Simulation summary

r²SCAN run on (110)-oriented YSc2Al surface (space group #99), film thickness 7.0 Å finished: mean distance to the nearest neighbour = 2.989 Å, distance between the film's outermost nuclei = 5.062 Å, shortest distance between two atoms = 2.859 Å
r²SCAN run on (0001)-oriented Ni2Sn3 surface (space group #194), film thickness 6.2 Å finished: mean distance to the nearest neighbour = 2.527 Å, distance between the film's outermost nuclei = 4.194 Å, shortest distance between two atoms = 2.408 Å